Computed values

transition-state theory on HSE06-D3(BJ)//r2SCAN+rVV10 predicts that Mo(CO)6 adsorbed on a full inhibitor layer of (dimethylamino)trimethylsilane (bound by SiMe3(NMe2) + H* → SiC3H9* + C2H7N; 2.8 per nm²), less one molecule per cell, on OH-terminated amorphous SiO2 (4.1 OH nm⁻²) (1.45 nm² cell, gas at 10 Pa) (remark: not checked against measurements; one patch of a glass that a learned potential made; the slab has a lower form; with estimated vibrations) has a log10(equilibrium coverage) of the molecularly adsorbed species at 250 °C, as a fraction of sites and with reactions neglected of -6.7.

transition-state theory on ωB97M-V//r2SCAN+rVV10 gives H2O adsorbed on a full inhibitor layer of (dimethylamino)trimethylsilane (bound by SiMe3(NMe2) + H* → SiC3H9* + C2H7N; 2.5 per nm²) on OH-terminated amorphous HfO2 (6.7 OH nm⁻²) (1.19 nm² cell, gas at 10 Pa) (remark: r2SCAN+rVV10 missed its lab check on layers' densities and losses; one patch of a glass that a learned potential made) a log10(equilibrium coverage) of the molecularly adsorbed species at 250 °C, as a fraction of sites and with reactions neglected of -3.0.

transition-state theory on rev-vdW-DF2//r2SCAN+rVV10 gives trimethylaluminium adsorbed on a full inhibitor layer of aniline (bound by aniline → C6H6N* + ½ H2; 2.0 per nm²) on clean (110) surface of tungsten (1.48 nm² cell, gas at 10 Pa) (remark: not checked against measurements; with estimated vibrations) a log10(equilibrium coverage) of the molecularly adsorbed species at 250 °C, as a fraction of sites and with reactions neglected of -3.4.

transition-state theory on HSE06-D3(BJ)//r2SCAN+rVV10 predicts that trimethoxy(phenyl)silane adsorbed on OH-terminated amorphous Al2O3 (7.2 OH nm⁻²) (2.22 nm² cell, gas at 10 Pa) (remark: not checked against measurements; one patch of a glass that a learned potential made; the slab has a lower form) has a log10(equilibrium coverage) of the molecularly adsorbed species at 250 °C, as a fraction of sites and with reactions neglected of -1.5.

transition-state theory on HSE06-D3(BJ)//r2SCAN+rVV10 predicts that (cyclopentadienyl)tris(dimethylamido)hafnium adsorbed on a full inhibitor layer of methanesulfonic acid (bound by MeSO3H + NH2* → CH3SO3* + NH3; 3.4 per nm²) on amorphous Si3N4 with 4.3 NH2 and 4.3 NH per nm² (1.16 nm² cell, gas at 10 Pa) (remark: not checked against measurements; one patch of a glass that a learned potential made; the slab has a lower form; with estimated vibrations) has a log10(equilibrium coverage) of the molecularly adsorbed species at 250 °C, as a fraction of sites and with reactions neglected of -7.7.

transition-state theory on r2SCAN+rVV10 predicts that bis(2,4-dimethylpentadienyl)ruthenium adsorbed on a full inhibitor layer of aniline (bound by aniline → C6H6N* + ½ H2; 1.9 per nm²) on clean (0001) surface of ruthenium (1.57 nm² cell, gas at 10 Pa) (remark: not checked against measurements; with estimated vibrations) has a log10(equilibrium coverage) of the molecularly adsorbed species at 250 °C, as a fraction of sites and with reactions neglected of -5.2.

transition-state theory on r2SCAN+rVV10 gives TiCl4 adsorbed on TiN (100), bare (1.16 nm² cell, gas at 10 Pa) (remark: not checked against measurements) a log10(equilibrium coverage) of the molecularly adsorbed species at 250 °C, as a fraction of sites and with reactions neglected of 0.0.

transition-state theory on rev-vdW-DF2//r2SCAN+rVV10 gives bis(cyclopentadienyl)ruthenium adsorbed on bare Cu(111) (0.88 nm² cell, gas at 10 Pa) (remark: this method missed its lab check on desorption) a log10(equilibrium coverage) of the molecularly adsorbed species at 250 °C, as a fraction of sites and with reactions neglected of -7.2.

transition-state theory on r2SCAN+rVV10 gives H2O adsorbed on a full inhibitor layer of butanal (bound by butanal → C4H7O* + ½ H2; 5.9 per nm²) on clean (110) surface of molybdenum (1.54 nm² cell, gas at 10 Pa) (remark: this method missed its lab check on layers' densities and losses; the reference surface relaxed to a lower form) a log10(equilibrium coverage) of the molecularly adsorbed species at 250 °C, as a fraction of sites and with reactions neglected of -9.2.

transition-state theory on r2SCAN+rVV10 predicts that tetrakis(dimethylamido)hafnium adsorbed on a full inhibitor layer of trimethoxy(propyl)silane (bound by Si(nPr)(OMe)3 + H* → SiC5H13O2* + CH4O; 2.0 per nm²), less one molecule per cell, on OH-terminated amorphous TiO2 (4.1 OH nm⁻²) (1.46 nm² cell, gas at 10 Pa) (remark: not checked against measurements; one patch of a glass that a learned potential made; with estimated vibrations) has a log10(equilibrium coverage) of the molecularly adsorbed species at 250 °C, as a fraction of sites and with reactions neglected of -7.3.